Computed values

At the HSE level, the point defect W_Al in 2H-AlN (charge +2, spin 1/2, about Cs symmetry, nucleus: Al with 4 N at 1.86 to 1.94 Å, 3.08 Å from the atom with the most spin) (remark: the isotropic part lacks core polarization) shows a principal ²⁷Al hyperfine coupling of smallest magnitude of 36.7 MHz, an intermediate-magnitude principal component of A(²⁷Al) of 37.3 MHz and a largest-magnitude principal component of A(²⁷Al) of 43.9 MHz.